Compound  Symmetry  System  Functional  Remark  Result
cubic CoSi2  Fm-3m, no. 225  free-standing [110] NW (diameter 0.87 nm), 18 atoms per repeat, as Co6Si12, 300 K, current along the wire  PBEsol on rescaled r2SCAN geometries  not checked against measurements  ballistic conductance Gb 5.07 G₀; ballistic conductance normalised to cross-sectional area 0.657 ×10¹⁵ S/m²; conductance per unit cross section relative to bulk in the ballistic limit 0.817; conductivity normalised by its bulk value at the same constant τ 0.510
cubic RuAl  Pm-3m, no. 221  free-standing [111] NW (diameter 1.56 nm), 74 atoms per repeat, as Al37Ru37, 300 K, current along the wire  r²SCAN  not checked against measurements; magnetic here, unlike the bulk, perhaps spuriously; functionals differ widely on its moments; the k-mesh may miscount a channel  ballistic conductance Gb 11.8 G₀; ballistic conductance normalised to cross-sectional area 0.483 ×10¹⁵ S/m²; conductance per unit cross section relative to bulk in the ballistic limit 0.348; conductivity normalised by its bulk value at the same constant τ 0.143; majority-spin ballistic conductance fraction G_maj/(G_maj + G_min) 41 %
cubic Cu  Fm-3m, no. 225  free-standing [111] NW (diameter 0.99 nm), 42 atoms per repeat, 300 K, current along the wire  r²SCAN  not checked against measurements  Sharvin conductance at a Fermi-level offset of -0.2 eV 10.1 G₀; Sharvin conductance at a Fermi-level offset of -0.1 eV 11.0 G₀; Sharvin conductance at a Fermi-level offset of +0.1 eV 7.86 G₀; Sharvin conductance at a Fermi-level offset of +0.2 eV 10.1 G₀
cubic Al3Sc  Pm-3m, no. 221  free-standing [100] NW (diameter 0.65 nm), 8 atoms per repeat, as Al6Sc2, 300 K, current along the wire  r²SCAN  not checked against measurements; another spin state competes  ballistic conductance Gb 3.84 G₀; ballistic conductance normalised to cross-sectional area 0.890 ×10¹⁵ S/m²; conductance per unit cross section relative to bulk in the ballistic limit 1.53; conductivity normalised by its bulk value at the same constant τ 0.805
cubic Mo  Im-3m, no. 229  free-standing [100] NW (diameter 0.75 nm), 9 atoms per repeat, 300 K, current along the wire  PBEsol + non-self-consistent spin-orbit coupling on rescaled r2SCAN geometries  not checked against measurements; functionals differ widely on its moments  ballistic conductance Gb 14.6 G₀; ballistic conductance normalised to cross-sectional area 2.58 ×10¹⁵ S/m²; conductance per unit cross section relative to bulk in the ballistic limit 1.99; conductivity normalised by its bulk value at the same constant τ 1.40
tetragonal WSi2  I4/mmm, no. 139  free-standing [110] NW (diameter 1.65 nm), 72 atoms per repeat, as W24Si48, 300 K, current along the wire  r²SCAN  not checked against measurements; magnetic here, unlike the bulk, perhaps spuriously; functionals differ widely on its moments; its moments gain little, and may vanish with more k-points; the k-mesh may miscount a channel  Sharvin conductance at a Fermi-level offset of -0.2 eV 6.29 G₀; Sharvin conductance at a Fermi-level offset of -0.1 eV 4.75 G₀; Sharvin conductance at a Fermi-level offset of +0.1 eV 4.89 G₀; Sharvin conductance at a Fermi-level offset of +0.2 eV 5.67 G₀
tetragonal MoSi2  I4/mmm, no. 139  free-standing [110] NW (diameter 0.47 nm), 6 atoms per repeat, as Mo2Si4, 300 K, current along the wire  PBEsol + non-self-consistent spin-orbit coupling on rescaled r2SCAN geometries  not checked against measurements; partly reconstructed from the ideal cut; functionals differ widely on its moments; its moments gain little, and may vanish with more k-points; very sensitive to the Fermi level  ballistic conductance Gb 1.21 G₀; ballistic conductance normalised to cross-sectional area 0.531 ×10¹⁵ S/m²; conductance per unit cross section relative to bulk in the ballistic limit 4.39; conductivity normalised by its bulk value at the same constant τ 2.86
cubic Al  Fm-3m, no. 225  free-standing [100] NW (diameter 2.11 nm), 88 atoms per repeat, 300 K, current along the wire  r²SCAN  not checked against measurements; the k-mesh may miscount a channel  ballistic conductance Gb 47.4 G₀; ballistic conductance normalised to cross-sectional area 1.05 ×10¹⁵ S/m²; conductance per unit cross section relative to bulk in the ballistic limit 0.711; conductivity normalised by its bulk value at the same constant τ 0.543
W  Im-3m  free-standing 1.04 nm diameter [110] nanowire, 24 atoms per repeat, 300 K, current along the wire  PBEsol + non-self-consistent spin-orbit coupling on rescaled r2SCAN geometries  not checked against measurements; run without spin, though it may be magnetic  ballistic conductance Gb 3.85 G₀; ballistic conductance normalised to cross-sectional area 0.353 ×10¹⁵ S/m²; conductance per unit cross section relative to bulk in the ballistic limit 0.428; conductivity normalised by its bulk value at the same constant τ 0.0986
orthorhombic IrSi  Pnma, no. 62  free-standing [100] NW (diameter 0.44 nm), 6 atoms per repeat, as Ir3Si3, 300 K, current along the wire  r²SCAN  not checked against measurements; partly reconstructed from the ideal cut; magnetic here, unlike the bulk, perhaps spuriously; gapped, so only thermal carriers conduct and the value is very unsure  ballistic conductance Gb 0.0015 G₀; ballistic conductance normalised to cross-sectional area 0.0008 ×10¹⁵ S/m²; conductance per unit cross section relative to bulk in the ballistic limit 0.0041; conductivity normalised by its bulk value at the same constant τ 0.0028
hexagonal Pd2Si  P-62m, no. 189  free-standing [0001] NW (diameter 0.45 nm), 4 atoms per repeat, as Pd2Si2, 300 K, current along the wire  PBEsol + non-self-consistent spin-orbit coupling on rescaled r2SCAN geometries  not checked against measurements; partly reconstructed from the ideal cut; gapped, so only thermal carriers conduct and the value is very unsure  ballistic conductance Gb 0.0013 G₀; ballistic conductance normalised to cross-sectional area 0.0006 ×10¹⁵ S/m²; conductance per unit cross section relative to bulk in the ballistic limit 0.0013; conductivity normalised by its bulk value at the same constant τ 0.0002
orthorhombic NiSi  Pnma, no. 62  free-standing [010] NW (diameter 1.28 nm), 36 atoms per repeat, as Ni18Si18, 300 K, current along the wire  r²SCAN  not checked against measurements  Sharvin conductance at a Fermi-level offset of -0.2 eV 8.73 G₀; Sharvin conductance at a Fermi-level offset of -0.1 eV 7.92 G₀; Sharvin conductance at a Fermi-level offset of +0.1 eV 7.40 G₀; Sharvin conductance at a Fermi-level offset of +0.2 eV 7.39 G₀